Simulation summary

According to GGA-PBEsol, Pb3ZnSeTe3 (space group P3m1) has a hole mass (harmonic mean over directions) of 0.464 m_e and a median energy of the optical transitions of 3.341 eV.
According to r2SCAN+rVV10, C6H4Br2O2S (space group Pc) (remark: doubtful) has a hole mass (harmonic mean over directions) of 4.919 m_e.
According to PBEsol+D3(BJ), Al3PO7 (space group R3m) has a hole mass (harmonic mean over directions) of 2.829 m_e.
According to EV93, rh-In2O3 (uniaxial [1-100] strain of -4.5%, laterally clamped) (remark: doubtful) has a hole mass (harmonic mean over directions) of 1.367 m_e.
At the TASK level, In3AlP3As (space group P3m1) (biaxially strained by -0.75% in the (0001) plane) shows a hole mass (harmonic mean over directions) of 0.276 m_e.
According to rVV10, C3H6N6O5 (space group P21/c) (at p = 1.5 GPa) (remark: doubtful) has a hole mass (harmonic mean over directions) of 6.978 m_e.
According to r²SCAN, GaNbO4 (space group C2/m) (+0.75% strain applied along the [100] axis) (remark: doubtful) has a hole mass (harmonic mean over directions) of 2.362 m_e.
According to MS-B86bl, ilmenite-type ZnGeO3 (remark: doubtful) has a hole mass (harmonic mean over directions) of 2.135 m_e.